DFT results

cadmium selenide CdSe, (10-10)-oriented film, about 8 Å thick, with Te for the outermost Se | hybrid DFT (HSE06) | IP 5.59 eV
3R-MoS2 (R3m), 2D slab, 1 layer | DFT (LDA) | electron affinity 4.23 eV; vs measured: MoS2 (P63/mmc): electron affinity 4 eV
(010) Ga-I surface, 7.7 Å film | CHGNet 0.3.0 (machine-learned potential) | surface energy 0.22 J m-2; vs measured: Ga (Cmce): mean surface energy 0.77 J/m² (293 K)
RbAgF3 (Pm-3m), neutral Rb vacancy, 35-atom cell | DFT (PBEsol) | D(E) averaged from about 0.4 eV below to about 0.4 eV above EF 0.288 states/eV per atom
Cs4PCl (Pmc21), neutral point defect v_Cl, 24-atom cell, from the pure elements | DFT (PBE) | defect formation energy 4.01 eV
Sb3GaSe4Te2, neutral point defect v_Sb (site 2 of 3) in a sheet, 20-atom cell | DFT (r2SCAN) | thickness between the outermost atoms 6.999 Å | mean outward displacement of first-shell atoms from the defect site -0.214 Å | largest host-atom relaxation distance 0.803 Å
Nb2Hf2CN3 (Pm), under -0.75% of biaxial strain in the (001) plane ({0001} on the underlying hexagonal axes) | DFT (r2SCAN) | D(E) averaged from about 0.4 eV below to about 0.4 eV above EF 0.254 states/eV per atom
indium aluminum antimonide In2AlSb3 (P3m1), (11-20) facet, 4.5 Å film | DFT (PBE) (remark: doubtful: it includes the strain energy of another functional's geometry) | surface energy 0.35 J m-2